DFT results

| Compound | Space group | Method | Bulk modulus [GPa] |
|---|---|---|---|
| NbInMg2O6 | #146 | r2SCAN | 164 |